Computed values

| Formula | Space group | experimental value | Functional | Result |
|---|---|---|---|---|
| Zr2NiSi | P2_1/m, #11 | - | r2SCAN meta-GGA | density 6.40 g/cm³; energy above competing phases 47 meV/atom; cohesive energy 5.89 eV/atom; states at Fermi level 0.80 per eV per atom |
| SrPdAl4 | Pmma, #51 | - | r2SCAN meta-GGA | density 4.16 g/cm³; energy above competing phases 45 meV/atom; cohesive energy 3.86 eV/atom; states at Fermi level 0.28 per eV per atom |
| AgCoF6 | P-1 | - | r2SCAN meta-GGA | density 4.79 g/cm³; cohesive energy 3.26 eV/atom |
| MgZn2Te3 | Cmc21 | - | r2SCAN+rVV10 | density 4.99 g/cm³; energy above competing phases 16 meV/atom; cohesive energy 2.80 eV/atom |
| YMn2PN | Cmcm, #63 | - | r2SCAN meta-GGA | density 5.81 g/cm³; energy above competing phases -5 meV/atom; cohesive energy 4.87 eV/atom; states at Fermi level 0.42 per eV per atom |
| Ca3MoO6 | R-3 | - | r2SCAN meta-GGA | density 3.76 g/cm³; energy above competing phases -1 meV/atom; cohesive energy 5.83 eV/atom |
| Y4P3S | I4/mmm, #139 | - | r2SCAN+rVV10 | density 4.48 g/cm³; energy above competing phases -1 meV/atom; cohesive energy 5.95 eV/atom; states at Fermi level 0.20 per eV per atom |
| hafnium monoboride (HfB) | Cmcm, #63 | HfB (phase not stated): density 12.8 g/cm³ (specific gravity) | r2SCAN meta-GGA | density 12.18 g/cm³; energy above competing phases 25 meV/atom; cohesive energy 7.05 eV/atom; states at Fermi level 0.39 per eV per atom |